{"compound": "the reaction CH2CCHC* → CHCCHC* + H* on Ir(100)", "method": "harmonic transition-state theory on RPBE//rev-vdW-DF2", "log₁₀ of the forward rate constant kf (s⁻¹) at 200 °C": 12.4, "log₁₀ of the forward rate constant kf (s⁻¹) at 300 °C": 12.5, "log₁₀ of the forward rate constant kf (s⁻¹) at 400 °C": 12.5, "300 °C reverse rate constant per site at unit coverages, log10(k/s⁻¹)": 6.8}
{"compound": "hydroxylated α-Al2O3 (0001) facet with bridge-bonded OH at a surface concentration of 15.3/nm²", "system": "Ta atom (bonded to 5 O, and to O of the surface) of intact adsorbed Ta(OEt)5, coverage 0.73 per nm²", "method": "HSE06 ΔSCF on r²SCAN+rVV10 geometries", "remark": "not checked against measurements; less sure for a transition metal in a compound", "core-level Ta 4f7/2 binding-energy shift (relative to Ta bonded to 5 O in gaseous Ta(OEt)5) [eV]": -0.54}
{"compound": "amorphous In-Ga-Zn oxide (In:Ga:Zn = 1:3:6)", "system": "O atom (bonded to 2 Ga and 1 Zn; 3.90 Å from the defect) at interstitial H (charge -1; as H on metal; nearest metals In at 1.8 Å, Zn at 1.9 Å, Zn at 2.5 Å, Zn at 3.0 Å and Zn at 3.0 Å)", "method": "DFT-r2SCAN", "remark": "such values missed their lab check; a learned potential made the glass; usually not the lowest form at this charge", "¹⁷O quadrupolar coupling constant C_Q [MHz]": 4.68, "quadrupolar asymmetry parameter ηQ": 0.59}
{"compound": "gaseous Hf(MeCp)2Me", "system": "name: methylbis(methylcyclopentadienyl)hafnium", "method": "binary-encounter-Bethe (BEB) theory on G0W0 levels//ωB97X-D3(BJ)", "remark": "not checked against measurements", "k_ion (Maxwellian electrons, kBT = 2 eV) [m³/s]": 3.3e-15, "k_ion (Maxwellian electrons, kBT = 3 eV) [m³/s]": 1.6e-14, "k_ion (Maxwellian electrons, kBT = 5 eV) [m³/s]": 7.5e-14, "k_ion (Maxwellian electrons, kBT = 10 eV) [m³/s]": 3.2e-13}
{"compound": "β-Si3N4(10-10) with 4.5 NH2 and 4.5 NH per nm²", "system": "C atom (bonded to 3 H and In; C-In 2.21 Å; one of 2 alike) of intact adsorbed InMe3, coverage 0.76 per nm²", "method": "r²SCAN ΔSCF on r²SCAN+rVV10 geometries", "remark": "its lab check passed, but had no case like this", "C 1s BE (vs. E_vac of the adsorbate-free surface, one-point calibration to experiment) [eV]": 287.65}
{"compound": "W on Mo's site beside an adatom of H in free-standing monolayer 2H-MoTe2", "method": "rev-vdW-DF2", "remark": "the same atoms are lower as another defect; not checked against measurements", "formation energy when neutral (from bcc W, H2 gas and bcc Mo) [eV]": 2.17}
{"compound": "A-type lanthanum oxide", "system": "substitutional Zr impurity at the La site adjacent to an O vacancy defect, charge +1, on the O site with 6 La at 2.73 Å, atom: O with 1 Zr at 2.05 Å and 3 La at 2.43 to 2.47 Å, 2.1 Å from the defect", "method": "DFT-r2SCAN", "ground-state q_Bader(O) [e]": -1.36, "Bader charge difference Δq of O (defective minus pristine crystal) [e]": 0.00}
{"compound": "amorphous phase of In-Ga-Zn-O with 1:4:1 cation stoichiometry", "system": "O atom (neighbours Ga at 1.84 Å (which has 4 O), Ga at 1.87 Å (4 O), Ga at 1.88 Å (4 O); 2.55 Å from the defect) at an O vacancy (charge 0; the missing O was bonded to 3 Ga; nearest metals Ga at 1.4 Å, Ga at 1.7 Å, Ga at 2.4 Å, Ga at 3.5 Å and In at 3.6 Å)", "method": "r²SCAN with a full core hole", "remark": "such values missed their lab check; a learned potential made the glass", "O K-edge XANES onset shift (same atom, with defect minus without) [eV]": -0.41, "change in oxygen K-edge X-ray absorption centroid energy from that of the same atom without the defect [eV]": -0.35}